r2SCAN gives InSc₂C [R3̄m, #166] a states at the Fermi level per eV per atom of its element (Sc 3d) of 0.24, a states at the Fermi level per eV per atom of its element (In 5s) of 0.066, a states at the Fermi level per eV per atom of its element (In 5p) of 0.46 and a states at the Fermi level per eV per atom of its element (C 2p) of 0.034.
r2SCAN predicts that GaPdYCa [F4̄3m, #216] has a mean Bader charge (Ca) of 1.32 e, a mean Bader charge (Y) of 1.59 e, a mean Bader charge (Pd) of -1.59 e and a mean Bader charge (Ga) of -1.32 e.
r²SCAN+rVV10 gives C₁₃H₉BrN₂ [P1̄, #2] a shear modulus of 6.0 GPa, a Young's modulus of 15.7 GPa, a Poisson ratio of 0.30, a density of 1.68 g/cm³, a hydrostatic bulk modulus of 11.3 GPa and a universal anisotropy index of 13.
r2SCAN gives Ca2C2H [C2/c] an interband ε2 (3 eV) of 1.4 and an interband ε2 (5 eV) of 3.7.